DFT results

Task: estimate the DFT (PBEsol) result for CuTiSn (P63mc).
Answer: DOS near EF (about ±0.2 eV) 0.534 states/eV per atom

Q: What does r2SCAN meta-GGA give for Cu2Sb (Fm-3m) (on the lattice of Rh2Sb)?
A: The DOS near EF (about ±0.2 eV) is 0.357 states/eV per atom and the mean Fermi speed is 9.463 10⁵ m/s.

Q: What does r²SCAN+SOC give for SrAgIn2Ge (#107)?
A: The DOS near EF (about ±0.2 eV) is 0.209 states/eV per atom.

Task: estimate the SG4 result for La3In2 (#71).
Answer: DOS near EF (about ±0.2 eV) 0.853 states/eV per atom, VRH shear modulus G 22.63 GPa, isotropic Young's modulus in the Voigt–Reuss–Hill (VRH) scheme 58.45 GPa, VRH Poisson's ratio 0.291, vL (polycrystal) 3.308 km s⁻¹ and shear sound speed (polycrystalline) 1.794 km s⁻¹

Task: estimate the HSE06 hybrid DFT result for SrMg2Cu2 (I4/mmm).
Answer: DOS near EF (about ±0.2 eV) 0.472 states/eV per atom, VRH shear modulus G 9.66 GPa, isotropic Young's modulus in the Voigt–Reuss–Hill (VRH) scheme 26.86 GPa, elastic stiffness constant C11 43.51 GPa, elastic stiffness constant C12 40.61 GPa and elastic stiffness constant C13 35.87 GPa

Q: What does BLYP give for Hf8Pd (I4/mmm)?
A: The DOS near EF (about ±0.2 eV) is 1.154 states/eV per atom.

Q: What does WC give for HfTi2InC (#123)?
A: The DOS near EF (about ±0.2 eV) is 0.744 states/eV per atom.

Task: estimate the HISS+SOC result for TaNb2 (#65).
Answer: DOS near EF (about ±0.2 eV) 1.129 states/eV per atom